DFT results

The interstitial-substitutional N-S pair (S on the Mo site) in cubic Mo in Im-3m (108-site cell, 2.40 Å separation, no common host neighbours, N with 5 Mo neighbours) was studied in r²SCAN, where its off-center displacement of S equals 0.98 Å.